Computed values

| compound | symmetry | system | functional | remark | result | experiment |
|---|---|---|---|---|---|---|
| rock-salt ZrC | Fm-3m | (001) surface, 14.1 Å film | WC | doubtful: it includes the strain energy of another functional's geometry | surface formation energy 1.8 J/m^2 | ZrC (Fm-3m): mean surface energy = 0.9 J/m² |
| Sc₃In₂N₅ | C2/m, No. 12 | (100) surface, 14.0 Å film | LDA | - | IP 3.9 eV | - |
| InGaSSe | R3m, No. 160 | nanosheet, 1 layer | SevenNet-0+D3(BJ) (machine-learned potential) | - | cleavage energy 0.3 J/m^2 | - |
| TiSiC₂ | P3m1, No. 156 | (11-20) surface, 4.9 Å film | HSEsol | - | calculated band-gap energy 1.2 eV | - |
| Ge₃Si₃N₈ | R3, No. 146 | neutral Ge vacancy (VGe), 28-atom cell | PBEsol | doubtful | maximum spin magnetic moment on a single atom 0.499 Bohr magnetons | - |
| K₂Bi₃Pb | R-3m, No. 166 | - | vdW-DF-cx | doubtful: the k-mesh, or the interpolation on it, may be too coarse | E_form -0.4 eV/atom | - |
| BeMgO₂ | P3m1, No. 156 | (11-20) surface, 7.6 Å film | HSE06@PBE | - | calculated band-gap energy 5.0 eV | - |
| NiGe (nickel germanide) | - | (100)-oriented film, about 8 Å thick | r2SCAN | - | calculated band-gap energy 0.0 eV | - |
| FeCo3B2 | Fmm2 | (110) surface, 5.5 Å film | r2SCAN | - | near-Fermi-level density of states (DOS, window half-width ≈ 0.2 eV) 0.592 states/eV per atom; spin polarization near the Fermi level -44.89 %; maximum spin magnetic moment on a single atom 2.852 Bohr magnetons | - |
| CaBe₂As₂ | P-3m1, No. 164 | (11-20) surface, 11.4 Å film | LDA | - | surface formation energy 0.9 J/m^2 | - |
| SnSiGe₂ | R3m, No. 160 | (11-20) surface, 8.3 Å film, hydrogen-capped | PBE | - | slab thickness between the outermost non-H nuclei 6.491 Å; shortest distance between non-H atoms 2.419 Å | - |
| hexagonal Rb3Sb | P63/mmc | Se substituting for Sb, 1 in 6 | PBEsol | doubtful: the moment doesn't fit the electron count, so bands are partly filled on this k-mesh | calculated energy gap between occupied and unoccupied states 0.000 eV | - |
| MgCdZnO₃ | P3m1, No. 156 | neutral Cd vacancy (VCd), 24-atom cell | RPBE | - | net spin magnetic moment per cell 2 Bohr magnetons; maximum spin magnetic moment on a single atom 0.246 Bohr magnetons | - |
| galena (lead sulfide) | Fm-3m, No. 225 | substitutional P on the S site (PS), 1 in 16 | LDA | doubtful: it includes the strain energy of another functional's geometry | substitution energy 1.8 eV | - |
| BaPtSi₃ | I4mm, No. 107 | neutral interstitial Si (Siᵢ), 25-atom cell | LAK | - | near-Fermi-level density of states (DOS, window half-width ≈ 0.4 eV) 0.284 states/eV per atom | - |
| KNaH₂ | - | (110)-oriented film, about 10 Å thick ({100} on the underlying cubic axes) | HSE06@PBE | - | IP 4.5 eV | - |